First-principles data

crystal  symmetry  case  functional  remark  surface energy σ [J/m2]
rhombohedral Fe4Ni(10-11) slab  No. 166  8.4 Å film  MACE-MPA-0 (machine-learned potential)  -  2.29
tetragonal Sr2CuFeO3S(100) slab  No. 129  9.6 Å film  SevenNet-0 (machine-learned potential)  -  0.71
tetragonal Ti5RhPd4(110) slab  No. 123  8.0 Å film  r2SCAN+D3(BJ)  -  2.44
monoclinic BaPbHgO2Br2(010) slab  No. 8  8.2 Å film  DFT (PBEsol)  -  0.36
cubic HfZrMoIr(110) slab  No. 216  4.6 Å film  r2SCAN+SOC  doubtful: it includes the strain energy of another functional's geometry  2.25
CoNi5  P-6m2  (11-20) surface, 6.1 Å film  DFT (PBEsol)  -  2.75
cubic MnCoPtAl(110) slab  No. 216  8.4 Å film  SevenNet-0 (machine-learned potential)  -  1.50
Pd6Au5Ag  P2/m  (001) surface, 20.6 Å film  HSE12s  doubtful: it includes the strain energy of another functional's geometry  1.03
hexagonal Mg2IrAl3(10-10) slab  No. 194  9.1 Å film  r2SCAN meta-GGA  -  1.00
hexagonal Nb2CuZn3(10-10) slab  No. 194  13.0 Å film  r2SCAN meta-GGA  -  1.94
monoclinic RuPtO4(010) slab  No. 14  4.5 Å film  HSE06 hybrid DFT  doubtful: it includes the strain energy of another functional's geometry  1.81
monoclinic K2HSBr(010) slab  No. 11  7.2 Å film  MACE-MPA-0 (machine-learned potential)  -  0.26
monoclinic MnPt6Ni5(001) slab  No. 10  12.9 Å film  HISS  doubtful: it includes the strain energy of another functional's geometry  1.43
trigonal Ba2NH(11-20) slab  No. 164  3.9 Å film  SCAN  doubtful: it includes the strain energy of another functional's geometry  0.36
monoclinic La3NPBi(001) slab  No. 11  9.3 Å film  r2SCAN meta-GGA  -  0.64
tetragonal Ag2HgSiSe4(100) slab  No. 121  14.6 Å film  PET-MAD-S 1.6 (machine-learned potential)  -  0.42
hexagonal Sc4ZnC2Bi(11-20) slab  No. 187  8.4 Å film  DFT (PBEsol)  -  1.31
orthorhombic VNbO4(010) slab  No. 60  11.5 Å film  DFT (PBEsol)  doubtful: this method may have relaxed the cell to another structure than the given one  1.67
ilmenite-type MgGeO3  R-3  (10-11) surface, 8.2 Å film  vdW-DF-cx  doubtful: it includes the strain energy of another functional's geometry  1.93
rhombohedral SrNiCu2(10-10) slab  No. 166  4.7 Å film  HSE06 hybrid DFT  doubtful: it includes the strain energy of another functional's geometry  0.98
trigonal Pd2In3(11-20) slab  No. 164  6.8 Å film  r2SCAN meta-GGA  -  0.92
FeIr4Rh3  C2/m  (010) surface, 5.4 Å film  r2SCAN meta-GGA  -  2.92
trigonal Cr2Al(10-10) slab  No. 164  14.1 Å film  HSE06 hybrid DFT  doubtful: it includes the strain energy of another functional's geometry  3.66
rhombohedral Ti5Si(10-10) slab  No. 155  8.6 Å film  MACE-MPA-0 (machine-learned potential)  -  1.82